Computed values

GGA-PBEsol gives calcium silicon nitride (space group No. 129) an extinction coefficient at 193 nm of 1.092.